At the DFT-PBEsol level, CdO₄Sc₂ (space group P-42m) shows a conduction-band effective mass of 0.47 m_0.
At the N12 level, C₄H₅IN₂O (space group P-1) (ε_biax = -1.5% in the (010) plane) (remark: doubtful) shows a conduction-band effective mass of 1.60 m_0.
According to DFT-r2SCAN, BeCN₂ (space group I-42d) (ε_biax = +0.75% in the (001) plane) has a conduction-band effective mass of 0.90 m_0.
At the AK13 level, Mg₄S₅Zn (space group R3m) (uniaxial [11-20] strain of +1.5%) shows a conduction-band effective mass of 0.45 m_0.
According to DFT-PBEsol, Al₃AsGa₄P₆ (space group R3m) (ε_biax = +0.5% in the (10-10) plane) (remark: doubtful) has a conduction-band effective mass of 0.37 m_0.
At the DFT-r2SCAN level, AgBiCuK₄Sb (space group Cm) shows a conduction-band effective mass of 0.34 m_0.
At the DFT-PBEsol level, Al₂GaP₃ (space group Cc) (remark: doubtful) shows a conduction-band effective mass of 0.33 m_0.
According to DFT-PBEsol, O₃W (space group Pbcn) (-3% biaxial strain in (001), no Poisson relaxation) has a conduction-band effective mass of 0.37 m_0. Experimentally, unstrained O3W (P21/c) has an electron mass of 0.9 m_e (298 K, approximate value).
According to DFT (LDA), ZrPtSn2S8 (space group C2/m) has a conduction-band effective mass of 0.38 m_0.
At the DFT (LDA) level, C₂Cl₄N₃P (space group Cmcm) (uniaxial [001] strain of -2%) (remark: doubtful) shows a conduction-band effective mass of 5.34 m_0.
At the GAM level, LaMoN₃ (space group P2₁/m) shows a conduction-band effective mass of 1.32 m_0.
At the DFT-r2SCAN level, O₅SbSrV (space group P-1) (-3% biaxial strain in (100), no Poisson relaxation) shows a conduction-band effective mass of 2.51 m_0.
At the r2SCAN+D3(BJ) level, C10H10Cl4N2Pt (space group C2/m) (at 1.5 GPa) shows a conduction-band effective mass of 2.40 m_0.
According to vdW-DF-cx, pyrite N₂Pt has a conduction-band effective mass of 0.73 m_0.
According to MGGAC, Ag₂CaI₄ (space group C2/m) has a conduction-band effective mass of 0.43 m_0.
According to rev-vdW-DF2, GaIn₃S₄ (space group Cm) (ε_biax = +2% in the (100) plane) has a conduction-band effective mass of 0.09 m_0.
According to MVS, Cl₆CsHgTl (space group P312) (uniaxial strain ∥ [11-20]: +3%, transverse dimensions constant) has a conduction-band effective mass of 1.10 m_0.
According to LDA (VWN)+SOC, Cd₂Pb₃S₃Se₂ (space group R-3m) (remark: doubtful) has a conduction-band effective mass of 0.15 m_0.
According to BLYP, KNaBa2Br6 (space group R3) has a conduction-band effective mass of 0.38 m_0.
According to DFT-HSE06, MgS₂Zn (space group Pmc2₁) (uniaxial [010] strain of -3.6%) has a conduction-band effective mass of 0.24 m_0.
According to rVV10, BTe3O3F15 (space group P63/m) (+3% biaxial strain in the (0001) plane, other dimensions held) has a conduction-band effective mass of 1.26 m_0.
At the rev-vdW-DF2 level, S₉Sb₂Si₃ (space group P6₃/m) (ε_biax = +1% in the (0001) plane) shows a conduction-band effective mass of 0.84 m_0.
At the DFT-r2SCAN level, Pb2Sn4Zn2SeS7 (space group P1) shows a conduction-band effective mass of 0.32 m_0.
At the DFT-PBEsol level, HfO₆Pb₂Zr (space group P4/mmm) (remark: doubtful) shows a conduction-band effective mass of 0.26 m_0.
According to mBEEF, CsHMoO₉Sb₂ (space group P2₁/c) has a conduction-band effective mass of 3.54 m_0.
According to DFT-HSE06, Ba₃O₉Sc₄ (space group R-3) has a conduction-band effective mass of 2.10 m_0.
According to WC, Al₂As₃Ga (space group P3m1) has a conduction-band effective mass of 0.08 m_0.
At the HSE12 level, AgBiTe (space group C2/c) shows a conduction-band effective mass of 0.21 m_0.
At the DFT-PBEsol level, Tl4F3Br (space group Pmmm) shows a conduction-band effective mass of 0.33 m_0.
At the r2SCAN+D3(BJ) level, Cl₅Sb (space group P6₃/mmc) shows a conduction-band effective mass of 0.45 m_0.
At the DFT-r2SCAN level, Pb₄SSeTe₂ (space group Imma) (shear strain of +4.5% between the [010] and [001] directions) shows a conduction-band effective mass of 0.15 m_0.
According to DFT-r2SCAN, GeSe₂ (space group Fdd2) has a conduction-band effective mass of 3.58 m_0.